DFT results

crystal, symmetry, system, theory, remark, defect formation enthalpy ΔHf [eV]
MgS, F-43m, "neutral Mg vacancy, 54-atom cell, Mg-rich", SOGGA11, doubtful: it includes the strain energy of another functional's geometry, 5.89
monoclinic intermetallic BaPt4Pd8, "C2/m, #12", "neutral Pd-site vacancy (10-fold site), 26-atom supercell, elemental reference states", PET-OMat-S (machine-learned potential), -, 0.99
tetragonal intermetallic Co3Pt4Ni, "I4/mmm, #139", "neutral Co-site vacancy (next to 4 Ni and 8 Pt), 32-atom supercell, elemental reference states", r2SCAN meta-GGA, -, 1.08
tetragonal intermetallic UCoGa5, "P4/mmm, #123", "neutral Co self-interstitial, 28-atom supercell, elemental reference states", rVV10, doubtful, 0.75